DFT results

Formula, Case, Method, Remark, Specific surface energy (mean of both faces) [J/m^2], Energy with respect to the bulk monoclinic (P21/c) phase [meV per cation], E_rel of the parent crystal (reference: bulk monoclinic P21/c) [meV per cation], Magnitude of the vacuum potential step across the slab [eV]
a free-standing (100) film of 5 cation layers cut from non-polar orthorhombic (Pbcn) Hf0.5Zr0.5O2, "indexed on a 4.9 × 5.7 × 5.2 Å cell, Hf and Zr in alternate planes, bare", HSE06 on r2SCAN+rVV10 geometries, not checked against measurements, 1.88, 780.4, 84.1, 0.00